{"compound": "scheelite-type LuVO4", "space_group": "I41/a", "system": "La substituting for V, 25% La", "method": "DD-RSH-CAM", "computed HOMO-LUMO energy gap ΔEHL [eV]": 3.928, "total spin magnetic moment of the cell [μ_B]": 2, "highest spin magnetic moment among all atomic sites [μ_B]": 0.824}
{"compound": "ZrCl2I2", "space_group": "No. 13", "system": "selenium on the chlorine site, 1 in 12", "method": "DD-r²SCANH", "computed HOMO-LUMO energy gap ΔEHL [eV]": 2.291, "total spin magnetic moment of the cell [μ_B]": 1, "highest spin magnetic moment among all atomic sites [μ_B]": 0.409}
{"compound": "FeVO4 (iron orthovanadate)", "space_group": "No. 119", "system": "neutral iron on the vanadium site, 24-atom cell", "method": "HSE06", "computed HOMO-LUMO energy gap ΔEHL [eV]": 2.090, "total spin magnetic moment of the cell [μ_B]": 3, "highest spin magnetic moment among all atomic sites [μ_B]": 3.847}
{"compound": "Al3Ga4N5P2", "space_group": "No. 8", "system": "neutral nitrogen vacancy (site 5 of 5), 28-atom cell", "method": "SOGGA", "computed HOMO-LUMO energy gap ΔEHL [eV]": 0.000}
{"compound": "Sc4N2Se3", "space_group": "C2/m", "system": "neutral Sc vacancy (3-fold site), 27-atom cell", "method": "PBE0-1/3", "computed HOMO-LUMO energy gap ΔEHL [eV]": 1.872, "total spin magnetic moment of the cell [μ_B]": 3, "highest spin magnetic moment among all atomic sites [μ_B]": 0.700}
{"compound": "PtS4F", "space_group": "No. 2", "system": "oxygen on the fluorine site, 1 in 4", "method": "EV93", "computed HOMO-LUMO energy gap ΔEHL [eV]": 0.000}
{"compound": "Ga8N3P3Sb2", "space_group": "No. 6", "system": "neutral gallium on the antimony site (site 1 of 2), 32-atom cell", "method": "HSE06", "computed HOMO-LUMO energy gap ΔEHL [eV]": 0.000}
{"compound": "SnHgCu2S2Se2", "space_group": "No. 42", "method": "PBEsol", "computed HOMO-LUMO energy gap ΔEHL [eV]": 0.000}
{"compound": "ZnCd2Mg2Te5", "space_group": "No. 8", "system": "antimony on the tellurium site (site 1 of 5), 1 in 15", "method": "HSE06", "computed HOMO-LUMO energy gap ΔEHL [eV]": 0.000}
{"compound": "Cs2BrClF2", "space_group": "I4mm", "system": "neutral Cl vacancy, 30-atom cell", "method": "HSE06", "computed HOMO-LUMO energy gap ΔEHL [eV]": 2.678, "total spin magnetic moment of the cell [μ_B]": 1, "highest spin magnetic moment among all atomic sites [μ_B]": 0.520}
{"compound": "Ag3AsS4", "space_group": "Pmn21", "method": "HSE06", "computed HOMO-LUMO energy gap ΔEHL [eV]": 1.650}
{"compound": "W2S3Te", "space_group": "No. 156", "system": "neutral tellurium vacancy (site 2 of 2), 36-atom cell", "method": "HLE16", "computed HOMO-LUMO energy gap ΔEHL [eV]": 0.000}
{"compound": "2H-WTe2", "space_group": "P63/mmc", "system": "Ti substituting for W, 25% Ti", "method": "HSE06", "computed HOMO-LUMO energy gap ΔEHL [eV]": 0.118}
{"compound": "Al2GaSc2N5", "space_group": "No. 44", "system": "neutral gallium vacancy, 50-atom cell", "method": "HISS", "computed HOMO-LUMO energy gap ΔEHL [eV]": 0.871, "total spin magnetic moment of the cell [μ_B]": 3, "highest spin magnetic moment among all atomic sites [μ_B]": 0.686}
{"compound": "HgScCsF6", "space_group": "No. 149", "system": "neutral hydrogen in an interstitial position, 27-atom cell", "method": "GW (G0W0@r²SCAN)", "computed HOMO-LUMO energy gap ΔEHL [eV]": 3.406}
{"compound": "Ta2Nb4As3P3", "space_group": "C2", "method": "r²SCAN+rVV10", "computed HOMO-LUMO energy gap ΔEHL [eV]": 0.000}
{"compound": "Ga3PAsSb", "space_group": "No. 31", "system": "tin on the gallium site (next to 1 As, 2 P and 1 Sb), 1 in 12", "method": "r2SCAN", "computed HOMO-LUMO energy gap ΔEHL [eV]": 0.000}
{"compound": "K4H4Se2Mo5O23", "space_group": "No. 5", "system": "fluorine on the oxygen site (site 1 of 24), 1 in 46", "method": "HSE06", "computed HOMO-LUMO energy gap ΔEHL [eV]": 2.341, "total spin magnetic moment of the cell [μ_B]": 1, "highest spin magnetic moment among all atomic sites [μ_B]": 0.498}
{"compound": "CoZnSnO4", "space_group": "Imma", "system": "neutral Co vacancy, 28-atom cell", "method": "HSE06", "computed HOMO-LUMO energy gap ΔEHL [eV]": 1.484, "total spin magnetic moment of the cell [μ_B]": 9, "highest spin magnetic moment among all atomic sites [μ_B]": 3.200}
{"compound": "GeS", "space_group": "R3m", "system": "P substituting for S, 1 in 16", "method": "AM05", "computed HOMO-LUMO energy gap ΔEHL [eV]": 0.000}
{"compound": "Na4Ag2SbBi", "space_group": "Amm2", "system": "neutral Ag vacancy, 32-atom cell", "method": "PBEsol", "computed HOMO-LUMO energy gap ΔEHL [eV]": 0.000}
{"compound": "SnHf4Se9Te", "space_group": "No. 8", "system": "neutral hafnium vacancy (site 3 of 4), 30-atom cell", "method": "optB88-vdW", "computed HOMO-LUMO energy gap ΔEHL [eV]": 0.000}
{"compound": "MgB4", "space_group": "Pnma", "system": "Cu substituting for B (6-fold site), 1 in 32", "method": "PBEsol+SOC", "computed HOMO-LUMO energy gap ΔEHL [eV]": 0.000}
{"compound": "Ga5In2As6Sb", "space_group": "No. 44", "system": "neutral arsenic vacancy (site 2 of 6), 28-atom cell", "method": "HSE12s", "remark": "doubtful: the moment doesn't fit the electron count, so bands are partly filled on this k-mesh", "computed HOMO-LUMO energy gap ΔEHL [eV]": 0.000, "total spin magnetic moment of the cell [μ_B]": 0.750, "highest spin magnetic moment among all atomic sites [μ_B]": 0.105}